Simulation summary

InGaZnO$_4$ (amorphous), Zn atom (bonded to 5 O; 3.06 Å from the defect) at an O vacancy holding one H (charge +1; as H on metal; the missing O was bonded to 1 In and 2 Zn; nearest metals Zn at 2.0 Å, In at 2.1 Å, Zn at 2.3 Å, Ga at 2.8 Å and Ga at 3.0 Å)
functional: r2SCAN meta-GGA
remark: not checked against measurements; a learned potential made the glass; without the cell's charged background, about 0.2 eV higher per unit of positive charge; with the core hole its sign may differ
Zn 1s XPS binding energy shift (initial-state approximation) referenced to the mean of all Zn sites in the defect-free film: 0.08 eV
initial-state Zn 1s core-level binding energy shift relative to the same atom in the defect-free structure: 0.04 eV